Calculated properties

| Formula | Space group | Theory | Other spins edge below the valence band top [eV] | Other spins edge above the conduction band bottom [eV] |
|---|---|---|---|---|
| monoclinic Yb₂O₂(SO₄) | C2/c, #15 | r²SCAN | 0.44 | 5.36 |
| Ni2(OH)3Cl | R-3m | r2SCAN+U | 1.08 | 0.72 |
| triclinic CsIn₂PuBr₆ | P1, #1 | r2SCAN+U | 0.10 | 1.65 |
| C12H24MnN10O10 | P-1 | r2SCAN+rVV10 | 1.70 | 0.00 |
| triclinic C₂₆H₂₆Cl₄P₂W | P1̄, #2 | r2SCAN+rVV10 | 0.84 | 0.63 |
| monoclinic C₁₄H₁₀CuO₄ | P2₁/c, #14 | r2SCAN+rVV10 | 0.10 | 0.57 |
| triclinic Mg₃Fe₃(PO₄)₄ | P1, #1 | r2SCAN+U | 0.22 | 0.01 |
| triclinic Zn₃Fe₉(PO₄)₈ | P1̄, #2 | r2SCAN+U | 0.01 | 0.02 |
| cubic ytterbium oxide (Yb₂O₃) | Ia3̄, #206 | r²SCAN | 0.14 | 0.18 |
| Na2ReF6 | P42/mnm | r²SCAN | 3.74 | 1.51 |
| monoclinic K₂InPuCl₆ | P2₁/c, #14 | r2SCAN+U | 0.36 | 1.64 |
| Na6Cu9(PO4)8 | P-1 | r2SCAN+U | 0.26 | 0.13 |